Calculated properties

[ωB97X-D3(BJ)] transition state for the gas-phase ligand-exchange reaction BBr₂CH₃ + Al(CH₃)₃ → BBr(CH₃)₂ + Al(CH₃)₂Br, singlet pathway: d(Al–Br) of the forming bond = 2.61 Å, Al–Br Mayer bond order (forming bond) = 0.35